DFT results

| crystal | space group | system | method | remark | result |
|---|---|---|---|---|---|
| Al3Ni2 | No. 164 | Be substitutional on Ni (BeNi), chemical potentials bounded by the elemental phases or spontaneous vacancy formation, competing compounds not considered | RPBE on r2SCAN geometries | not checked against measurements | solution energy (Ni-rich, Be from bulk Be) 1.32 eV; solution energy (Al-rich, Be from bulk Be) -0.16 eV |
| reaction of adsorbed Al(CH3)2Cl with adsorbed CuI to form adsorbed Al(CH3)2ClI and an adsorbed copper atom on Al/Cu-terminated θ-CuAl2(101) | - | - | RPBE//rev-vdW-DF2 | only an estimate, as no saddle converged; further bonds break past the saddle | activation barrier from the separately adsorbed reactants 0.62 eV |